DFT results

Task: estimate the GGA-PBEsol result for Pb₆S₃Se₂Te (P2/m, monoclinic) (-3% uniaxial deformation along [100]).
Answer: longest distance from S to its first shell of neighbours 3.048 Å and mean transverse strain 1.013 %